Simulation summary

Calculations on CaZnO2 (001) in Pnma, no. 62 (10.7 Å slab) with TM (remark: doubtful: it includes the strain energy of another functional's geometry) yield a surface energy of 1.51 J/m2.

Calculations on MgZrAl (10-10) in P-62m, no. 189 (20.4 Å slab) with DFT (PBEsol) yield a surface energy of 1.61 J/m2.

With r2SCAN meta-GGA, we obtain for Ti6In2N (111) in Fm-3m, no. 225 (9.5 Å slab) a surface energy of 1.79 J/m2.

Calculations on HfNiGe (010) in Pnma, no. 62 (5.7 Å slab) with HSE06 hybrid DFT (remark: doubtful: it includes the strain energy of another functional's geometry) yield a surface energy of 2.35 J/m2.

With r2SCAN meta-GGA, we obtain for Zr2V3Ru (10-10) in P63/mmc, no. 194 (13.6 Å slab) a surface energy of 2.38 J/m2.

Calculations on CoCu2Al (11-20) in R3m, no. 160 (5.2 Å slab) with HSE06 hybrid DFT (remark: doubtful: it includes the strain energy of another functional's geometry) yield a surface energy of 1.44 J/m2.

Calculations on Zr2TiCu (110) in P4/mmm, no. 123 (6.5 Å slab) with MS-PBEl (remark: doubtful: it includes the strain energy of another functional's geometry) yield a surface energy of 1.71 J/m2.

With DFT (PBEsol), we obtain for CoTeO3 (100) in Pnma, no. 62 (12.0 Å slab) (remark: not the ground state) a surface energy of 0.46 J/m2.

Calculations on VGaO2 (11-20) in R-3m, no. 166 (4.1 Å slab) with r2SCAN+rVV10 yield a surface energy of 1.45 J/m2.

With HSE06 hybrid DFT, we obtain for ZrPdSi (10-10) in P-62m, no. 189 (5.7 Å slab) (remark: doubtful: it includes the strain energy of another functional's geometry) a surface energy of 2.42 J/m2.

With MS-PBEl, we obtain for ordered YTe0.5S0.5 (11-20) in R3m, no. 160 (5.9 Å slab) (remark: doubtful: it includes the strain energy of another functional's geometry) a surface energy of 0.86 J/m2.

Calculations on Sr2Pt4Si3 (100) in I-4m2, no. 119 (4.1 Å slab) with r2SCAN+D3(BJ)-ATM (remark: doubtful: it includes the strain energy of another functional's geometry) yield a surface energy of 1.28 J/m2.

Calculations on Ti4IrCo (110) in P4/mmm, no. 123 (8.5 Å slab) with r2SCAN+rVV10 (remark: doubtful: it includes the strain energy of another functional's geometry) yield a surface energy of 2.46 J/m2.

With HSE06 hybrid DFT, we obtain for Cs2NbSeCl5 (100) in I4mm, no. 107 (10.9 Å slab) a surface energy of 0.08 J/m2.

Calculations on Ag9Cu (110) in P4/m, no. 83 (13.5 Å slab) with DFT (PBEsol) yield a surface energy of 1.28 J/m2.

Calculations on Ta8Ni (110) in I4/mmm, no. 139 (13.5 Å slab) with r2SCAN meta-GGA yield a surface energy of 2.78 J/m2.

Calculations on L12-ordered Fe3Pt (311) (4.4 Å slab) with MEAM (force field) yield a surface energy of 2.69 J/m2.

Calculations on Zr5Mo (101) in P4/mmm, no. 123 (6.4 Å slab) with r2SCAN meta-GGA yield a surface energy of 1.84 J/m2.

With r2SCAN meta-GGA, we obtain for AlBN2 (010) in Pc, no. 7 (16.9 Å slab) a surface energy of 2.42 J/m2.

Calculations on the (101) surface of ThCr2Si2-type BaRu2As2 in I4/mmm (3.9 Å film) with r2SCAN meta-GGA yield a surface energy of 1.30 J/m2.

With r2SCAN+SOC, we obtain for WIr2In (110) in P4/mmm, no. 123 (12.1 Å slab) a surface energy of 2.21 J/m2.

With r2SCAN meta-GGA, we obtain for the (100) surface of Sb4SeTe5 in Imm2 (6.5 Å film) a surface energy of 0.18 J/m2.

With HSE06 hybrid DFT, we obtain for Ti4MnRh3 (110) in P4/mmm, no. 123 (6.3 Å slab) (remark: doubtful: it includes the strain energy of another functional's geometry) a surface energy of 2.30 J/m2.

Calculations on ScHfP2 (110) in I41/amd, no. 141 (3.7 Å slab) with HSE06 hybrid DFT (remark: doubtful: it includes the strain energy of another functional's geometry) yield a surface energy of 1.51 J/m2.

With DFT (PBEsol), we obtain for B2NP (100) in Pmn21, no. 31 (12.9 Å slab) a surface energy of 0.12 J/m2.

With HSE06 hybrid DFT, we obtain for the (100) surface of RhPt8Al2 in C2/m (13.3 Å film) (remark: doubtful: it includes the strain energy of another functional's geometry) a surface energy of 2.06 J/m2.

Calculations on RhPd2In6 (11-20) in P-3m1, no. 164 (6.7 Å slab) with PET-MAD-S 1.6 (machine-learned potential) yield a surface energy of 0.97 J/m2.

Calculations on the (11-20) surface of InB3N4 in P3m1 (4.1 Å film) with r2SCAN meta-GGA yield a surface energy of 0.19 J/m2.

Calculations on Rb2NaP (10-10) in P63/mmc, no. 194 (9.1 Å slab) with DFT (PBEsol) yield a surface energy of 0.35 J/m2.

Calculations on Zr2PdSi2 (100) in Immm, no. 71 (3.8 Å slab) with DFT-LDA (remark: doubtful: it includes the strain energy of another functional's geometry) yield a surface energy of 2.45 J/m2.

With HSE06 hybrid DFT, we obtain for Cd4FeOSe4 (100) in I-4, no. 82 (13.6 Å slab) (remark: doubtful: it includes the strain energy of another functional's geometry) a surface energy of 0.62 J/m2.

With DFT (PBEsol), we obtain for BaNiAuP (101) in P4/nmm, no. 129 (11.0 Å slab) a surface energy of 0.78 J/m2.